Computed values

- tetragonal PtCuBe$_2$ (space group I4/mmm, No. 139): DFT (PBEsol) E$_f$ -0.5 eV/atom
- trigonal Zr$_2$CBr$_2$ (space group P$\bar{3}$m1, No. 164): rev-vdW-DF2 E$_f$ -1.3 eV/atom
- cubic MgPtAs (space group F$\bar{4}$3m, No. 216): DFT (PBEsol) E$_f$ -0.6 eV/atom
- trigonal Ba$_3$Ti$_3$O$_6$(BO$_3$)$_2$ (space group P31m, No. 157): DFT (r2SCAN) E$_f$ -3.2 eV/atom
- orthorhombic Rb$_2$SbCl$_2$F$_3$ (space group Cmc2$_1$, No. 36): DFT (r2SCAN) E$_f$ -2.4 eV/atom
- trigonal KSr$_2$Rh (space group P$\bar{3}$m1, No. 164): DFT (r2SCAN) E$_f$ -0.1 eV/atom
- orthorhombic ZrSnS$_3$ (space group Pnma, No. 62): r2SCAN+rVV10 E$_f$ -1.3 eV/atom
- tetragonal LiPt$_2$Al (space group I4/mmm, No. 139): DFT (r2SCAN) E$_f$ -1.0 eV/atom
- trigonal Rb$_2$TlIBr$_2$ (space group P$\bar{3}$m1, No. 164): DFT (PBEsol) E$_f$ -1.3 eV/atom
- cubic Ca$_3$CdN (space group Pm$\bar{3}$m, No. 221): DFT (r2SCAN) E$_f$ -0.7 eV/atom
- cubic RhZnAs (space group F$\bar{4}$3m, No. 216): DFT (r2SCAN) E$_f$ -0.3 eV/atom
- monoclinic LiSi(HF$_2$)F$_4$ (space group C2/c, No. 15): r2SCAN+rVV10 E$_f$ -3.0 eV/atom